Calculated properties

Crystal  System  Method  Remark  Result
H interstitial defect near the Al2O3–Al0.25Ga0.75N(0001) interface  5.0 Å into the Al0.25Ga0.75N from interface 2, the N face, (000-1), of Al0.25Ga0.75N against Al2O3, bonded to 1 Ga + 1 N at charge +1, bonded to 1 Al + 2 Ga at charge -1  DFT (r2SCAN)  one site in one model; one charge is only metastable; the same calculation in HSE06 missed its lab check  +1/0 CTL relative to the Al0.25Ga0.75N VBM 3.07 eV
an N vacancy near the interface of Si3N4 on the polar faces of Al0.25Ga0.75N  4.0 Å into the amorphous Si3N4 from interface 2, the N face, (000-1), of Al0.25Ga0.75N against Si3N4, at a site bonded to 3 Si  DFT (r2SCAN)  one site in one model; one charge is only metastable; the same calculation in HSE06 missed its lab check  +1/0 CTL relative to the Al0.25Ga0.75N VBM 3.27 eV
Ga dangling bond (backed by three N) with Si in place of the Ga near the interface of SiO2 on the polar faces of Al0.25Ga0.75N  depth 0.6 Å in Al0.25Ga0.75N from interface 1 between metal-polar (0001) Al0.25Ga0.75N and SiO2  DFT (r2SCAN)  one site in one model; its depth differs with its charge; the same calculation in HSE06 missed its lab check  +2/+1 CTL relative to the Al0.25Ga0.75N VBM 1.55 eV